When a neutral Se-on-Te antisite (site 4 of 4) in Bi3Te2Se in P3m1 (36-atom cell) is calculated with PBE+D3(BJ), the mean outward relaxation of the nearest neighbours around the defect is -0.089 Å and the largest displacement magnitude among host-lattice atoms is 0.096 Å.